{"compound": "F-substituted α-Al₂O₃(11̄02) (initially bare, 0.8 O replaced per nm², 2 F per replaced O)", "system": "1.22 nm^2 surface supercell", "method": "r2SCAN+rVV10", "remark": "from a provisional projection", "mean F-Al ICOHP (added F bonded to 3 Al) [eV]": -3.48, "mean F-Al bond order ICOBI (added F bonded to 3 Al)": 0.26}